Simulation summary

amorphous InGaZnO4 of low density (5.24 g/cm³), In atom (bonded to 5 O; 2.99 Å from the defect) at interstitial H (charge -1; as H on metal; nearest metals Zn at 1.7 Å, Zn at 1.8 Å, Zn at 2.9 Å, In at 3.0 Å and Ga at 3.6 Å); LAK on r2SCAN geometries (remark: such values missed their lab check, which had only other elements; a learned potential made the glass; usually not the lowest form at this charge; includes a lasting rearrangement of the glass); quadrupole coupling constant C_Q of ¹¹⁵In: -392 MHz
a-InGaO (In:Ga = 3:1), In atom (bonded to 6 O; 3.42 Å from the defect) at an O vacancy holding one H (charge +1; as H on metal; the missing O was bonded to 4 In; nearest metals In at 2.0 Å, In at 2.4 Å, In at 2.5 Å, In at 2.6 Å and In at 3.2 Å); LAK on r2SCAN geometries (remark: such values missed their lab check, which had only other elements; a learned potential made the glass); quadrupole coupling constant C_Q of ¹¹⁵In: 198 MHz
a-InZnO (In:Zn = 1:3), In atom (with a share of the trapped electrons; neighbours O at 2.11, 2.18, 2.21 and 2.28 Å; nearest metal In at 3.02 Å; 1.96 Å from the defect) at an O vacancy (charge 0; the missing O was bonded to 3 In and 1 Zn; nearest metals In at 2.0 Å, In at 2.0 Å, In at 2.7 Å, Zn at 2.7 Å and Zn at 2.9 Å); LAK on r2SCAN geometries (remark: such values missed their lab check, which had only other elements; a learned potential made the glass; it may ionize in a larger cell); quadrupole coupling constant C_Q of ¹¹⁵In: 223 MHz; quadrupole asymmetry parameter η: 0.54
amorphous InGaZnO_x (In/Ga/Zn molar ratio 5/1/3), In atom (bonded to 5 O; 3.78 Å from the defect) at an O vacancy (charge +2; the missing O was bonded to 3 In and 1 Zn; nearest metals In at 2.3 Å, In at 2.3 Å, Zn at 2.6 Å, In at 2.6 Å and In at 3.7 Å); LAK on r2SCAN geometries (remark: such values missed their lab check, which had only other elements; a learned potential made the glass; the sign means little, as η is near 1); quadrupole coupling constant C_Q of ¹¹⁵In: 122 MHz
amorphous In2O3, In atom (bonded to 6 O at 2.08 to 2.31 Å), undefected host, quenched structure no. 1; r2SCAN with semicore states (remark: such values missed their lab check, which had only other elements; a learned potential made the glass); quadrupole coupling constant C_Q of ¹¹⁵In: 253 MHz
amorphous InGaZnO_x (In/Ga/Zn molar ratio 3/1/1), In atom (bonded to 5 O; 3.69 Å from the defect) at an O vacancy holding one H (charge -1; as H on metal; the missing O was bonded to 2 In and 1 Zn; nearest metals Ga at 1.1 Å, Zn at 1.8 Å, Zn at 2.0 Å, In at 3.3 Å and Zn at 3.4 Å); LAK on r2SCAN geometries (remark: such values missed their lab check, which had only other elements; a learned potential made the glass; it may ionize in a larger cell; metals trap two of the electrons, and in HSE06 such forms are almost never as stable as charge +1); quadrupole coupling constant C_Q of ¹¹⁵In: -283 MHz
amorphous InGaZnO_x (In/Ga/Zn molar ratio 4/1/1), In atom (bonded to 6 O at 2.13 to 2.26 Å), undefected host, quenched structure no. 1; r²SCAN (remark: such values missed their lab check, which had only other elements; a learned potential made the glass); quadrupole coupling constant C_Q of ¹¹⁵In: -165 MHz; quadrupole asymmetry parameter η: 0.31
amorphous InGaZnO_x (In/Ga/Zn molar ratio 4/2/3), In atom (bonded to 5 O at 2.10 to 2.41 Å), undefected host, quenched structure no. 2; r²SCAN (remark: such values missed their lab check, which had only other elements; a learned potential made the glass; the sign means little, as η is near 1); quadrupole coupling constant C_Q of ¹¹⁵In: 259 MHz; quadrupole asymmetry parameter η: 0.92
amorphous InGaZnO_x (In/Ga/Zn molar ratio 10/1/1), In atom (bonded to 5 O at 2.08 to 2.32 Å), undefected host, quenched structure no. 2; r²SCAN (remark: such values missed their lab check, which had only other elements; a learned potential made the glass); quadrupole coupling constant C_Q of ¹¹⁵In: 352 MHz; quadrupole asymmetry parameter η: 0.76
amorphous InGaZnO_x (In/Ga/Zn molar ratio 3/1/2), In atom (neighbours O at 2.06, 2.12, 2.16 and 2.18 Å; H at 1.87 Å; nearest metal Zn at 3.08 Å; 1.87 Å from the defect) at an O vacancy holding one H (charge +1; as H on metal; the missing O was bonded to 3 In; nearest metals In at 2.1 Å, In at 2.2 Å, In at 2.6 Å, Zn at 3.3 Å and Zn at 3.5 Å); r²SCAN (remark: such values missed their lab check, which had only other elements; a learned potential made the glass); quadrupole coupling constant C_Q of ¹¹⁵In: 97 MHz; quadrupole asymmetry parameter η: 0.79
amorphous In-Ga-Zn oxide (In:Ga:Zn = 2:3:1), In atom (bonded to 5 O; 3.41 Å from the defect) at interstitial H (charge +1; as a hydroxyl; nearest metals Ga at 2.4 Å, Zn at 2.8 Å, In at 2.8 Å, In at 3.4 Å and In at 3.5 Å); LAK on r2SCAN geometries (remark: such values missed their lab check, which had only other elements; a learned potential made the glass); quadrupole coupling constant C_Q of ¹¹⁵In: -290 MHz
amorphous InGaZnO_x (In/Ga/Zn molar ratio 2/1/1), In atom (neighbours O at 2.07, 2.10, 2.15, 2.19 and 2.40 Å; nearest metal Zn at 3.31 Å; 3.0 Å from the defect) at interstitial H (charge +1; as a hydroxyl; nearest metals Zn at 2.3 Å, Zn at 2.3 Å, In at 2.6 Å, Ga at 2.8 Å and In at 3.0 Å); r²SCAN (remark: such values missed their lab check, which had only other elements; a learned potential made the glass); quadrupole coupling constant C_Q of ¹¹⁵In: 365 MHz; quadrupole asymmetry parameter η: 0.83
amorphous InGaZnO_x (In/Ga/Zn molar ratio 2/2/1), In atom (bonded to 6 O; to 5 O without the defect; 3.31 Å from the defect) at interstitial H (charge -1; as H on metal; nearest metals In at 1.8 Å, In at 2.0 Å, Ga at 2.8 Å, In at 3.1 Å and Zn at 3.2 Å); LAK on r2SCAN geometries (remark: such values missed their lab check, which had only other elements; a learned potential made the glass; usually not the lowest form at this charge); quadrupole coupling constant C_Q of ¹¹⁵In: -260 MHz
amorphous InGaZnO_x (In/Ga/Zn molar ratio 2/1/2), In atom (bonded to 6 O and 1 H; to 6 O without the defect; 1.94 Å from the defect) at interstitial H (charge -1; as H on metal; nearest metals Ga at 1.7 Å, In at 1.9 Å, In at 3.0 Å, Ga at 3.0 Å and In at 3.2 Å); r²SCAN (remark: such values missed their lab check, which had only other elements; a learned potential made the glass; usually not the lowest form at this charge); quadrupole coupling constant C_Q of ¹¹⁵In: 139 MHz; quadrupole asymmetry parameter η: 0.31
amorphous InGaZnO_x (In/Ga/Zn molar ratio 2/1/3), In atom (bonded to 6 O; 3.81 Å from the defect) at interstitial H (charge -1; as H on metal; nearest metals Zn at 1.7 Å, In at 2.0 Å, Zn at 3.0 Å, In at 3.0 Å and Zn at 3.5 Å); LAK on r2SCAN geometries (remark: such values missed their lab check, which had only other elements; a learned potential made the glass; usually not the lowest form at this charge); quadrupole coupling constant C_Q of ¹¹⁵In: 216 MHz